Calculated properties

1. orthorhombic CaLu2O4 [Cmcm, No. 63], gap: own, wavelength: 589, thickness: 500: r²SCAN with independent particles and PBE0's gap, at 589 nm sub-direct-gap refractive index n(589 nm) 1.91, birefringence at 589 nm (if below the direct band gap) 0.068
2. orthorhombic Ca2BiO2(AsO4) [Cmc2_1, No. 36], gap: own, wavelength: 589, thickness: 500: r²SCAN with independent particles and r²SCAN's gap, at 589 nm sub-direct-gap refractive index n(589 nm) 2.01, birefringence at 589 nm (if below the direct band gap) 0.104
3. orthorhombic SnWO4 [Pnna, No. 52], gap: own, wavelength: 589, thickness: 500: r²SCAN with independent particles and r²SCANh's gap, at 589 nm sub-direct-gap refractive index n(589 nm) 2.72, birefringence at 589 nm (if below the direct band gap) 0.324
4. Ca3Ga2Si3O12 garnet: an independent-particle absorption spectrum (r²SCAN, shifted to HSE06's gap) sub-direct-gap refractive index n(589 nm) 1.76, calculated absorption onset relative to the band gap 0.60 eV, birefringence Δn at 589 nm 0.000, real part of the complex refractive index at 589 nm 1.763; vs measured: refractive index = 1.771 (at 589 nm)
5. orthorhombic PbGa2O5 [Cmcm, No. 63], gap: HSE06, wavelength: 589, thickness: 500: r²SCAN with independent particles and HSE06's gap, at 589 nm sub-direct-gap refractive index n(589 nm) 2.13, birefringence at 589 nm (if below the direct band gap) 0.196
6. cubic Na2WO4, gap: HSE06, wavelength: 589, thickness: 500: r²SCAN with independent particles and HSE06's gap, at 589 nm sub-direct-gap refractive index n(589 nm) 1.822, birefringence at 589 nm (if below the direct band gap) 0.000
7. orthorhombic Ca3PbS4 [Pmmm, No. 47], gap: HSE06, wavelength: 589, thickness: 500: r²SCAN with independent particles and HSE06's gap, at 589 nm sub-direct-gap refractive index n(589 nm) 2.69, birefringence at 589 nm (if below the direct band gap) 0.412
8. rhombohedral Cu3TaTe3S [R3m, No. 160], gap: own, wavelength: 589, thickness: 500: r²SCAN with independent particles and HSEsol's gap, at 589 nm sub-direct-gap refractive index n(589 nm) 3.298, birefringence at 589 nm (if below the direct band gap) 0.195
9. chalcopyrite InGaP2 [I-42d], gap: HSE06, wavelength: 589, thickness: 500: r²SCAN with independent particles and HSE06's gap, at 589 nm sub-direct-gap refractive index n(589 nm) 3.325, birefringence at 589 nm (if below the direct band gap) 0.020
10. Cd3Ga2Ge3O12 [Ia-3d]: an independent-particle absorption spectrum (r²SCAN, shifted to HSE06's gap) sub-direct-gap refractive index n(589 nm) 1.94, calculated absorption onset relative to the band gap 0.68 eV, birefringence Δn at 589 nm 0.000, real part of the complex refractive index at 589 nm 1.938; vs measured: refractive index = 1.96 (at 589 nm)
11. β-MgMoO4 [C2/m, No. 12], gap: own, wavelength: 589, thickness: 500: r²SCAN with independent particles and r²SCAN's gap, at 589 nm sub-direct-gap refractive index n(589 nm) 2.10, birefringence at 589 nm (if below the direct band gap) 0.047
12. CdTi2O5 [Cmcm], gap: HSE06, wavelength: 589, thickness: 500: r²SCAN with independent particles and HSE06's gap, at 589 nm sub-direct-gap refractive index n(589 nm) 1.95, birefringence at 589 nm (if below the direct band gap) 0.167
13. orthorhombic K2PbO3 [Cmc2_1, No. 36], gap: own, wavelength: 589, thickness: 500: r²SCAN with independent particles and r²SCANh's gap, at 589 nm sub-direct-gap refractive index n(589 nm) 1.98, birefringence at 589 nm (if below the direct band gap) 0.117
14. monoclinic Hg2WO4 [C2/c, No. 15], gap: G0W0, wavelength: 589, thickness: 500: r²SCAN with independent particles and G0W0's gap, at 589 nm sub-direct-gap refractive index n(589 nm) 2.38, birefringence at 589 nm (if below the direct band gap) 0.467
15. orthorhombic TiO(SO4) [Pnma, No. 62], gap: HSE06, wavelength: 589, thickness: 500: r²SCAN with independent particles and HSE06's gap, at 589 nm sub-direct-gap refractive index n(589 nm) 1.91, birefringence at 589 nm (if below the direct band gap) 0.145
16. orthorhombic Rb2HfO3 [Cmcm, No. 63], gap: HSE06, wavelength: 589, thickness: 500: r²SCAN with independent particles and HSE06's gap, at 589 nm sub-direct-gap refractive index n(589 nm) 1.772, birefringence at 589 nm (if below the direct band gap) 0.046
17. cubic Cu3TaTe4 [P-43m, No. 215], gap: own, wavelength: 589, thickness: 500: r²SCAN with independent particles and HSEsol's gap, at 589 nm sub-direct-gap refractive index n(589 nm) 3.564, birefringence at 589 nm (if below the direct band gap) 0.000
18. monoclinic CuMnO2, gap: HSE06, wavelength: 589, thickness: 50: r²SCAN+U with independent particles and HSE06's gap, at 589 nm sub-direct-gap refractive index n(589 nm) 2.63, birefringence at 589 nm (if below the direct band gap) 0.549
19. monoclinic Ti(SeO3)2 [P2_1/c, No. 14], gap: HSE06, wavelength: 589, thickness: 500: r²SCAN with independent particles and HSE06's gap, at 589 nm sub-direct-gap refractive index n(589 nm) 2.104, birefringence at 589 nm (if below the direct band gap) 0.209
20. orthorhombic Ti3GeO8 [C222, No. 21], gap: HSE06, wavelength: 589, thickness: 500: r²SCAN with independent particles and HSE06's gap, at 589 nm sub-direct-gap refractive index n(589 nm) 2.276, birefringence at 589 nm (if below the direct band gap) 0.010
21. byströmite (MgSb2O6), gap: HSE06, wavelength: 589, thickness: 500: r²SCAN with independent particles and HSE06's gap, at 589 nm sub-direct-gap refractive index n(589 nm) 1.92, birefringence at 589 nm (if below the direct band gap) 0.080
22. monoclinic Rb2Ti4O9 [C2/m, No. 12], gap: own, wavelength: 589, thickness: 500: r²SCAN with independent particles and r²SCANh's gap, at 589 nm sub-direct-gap refractive index n(589 nm) 2.09, birefringence at 589 nm (if below the direct band gap) 0.097
23. rhombohedral CdCN2 [R-3m, No. 166], gap: own, wavelength: 589, thickness: 500: r²SCAN+rVV10 with independent particles and r²SCAN+rVV10's gap, at 589 nm sub-direct-gap refractive index n(589 nm) 2.20, birefringence at 589 nm (if below the direct band gap) 0.860
24. tetragonal Ba2HfO4 [I4/mmm, No. 139], gap: HSE06, wavelength: 589, thickness: 500: r²SCAN with independent particles and HSE06's gap, at 589 nm sub-direct-gap refractive index n(589 nm) 2.001, birefringence at 589 nm (if below the direct band gap) 0.041